First-principles data

* TiGeO4 [Pmn2_1, no. 31]: PBE me* 0.58 m_0
* Rb2LiRhBr6 [P-3m1]: PBE me* 1.03 m_0
* AlY2InN4 [P3m1, no. 156], (0001)-plane biaxial strain: -0.5%: LDA me* 0.18 m_0
* WMoO6 [Pmn21], -1% biaxial strain in the (010) plane: r2SCAN+rVV10 me* 0.72 m_0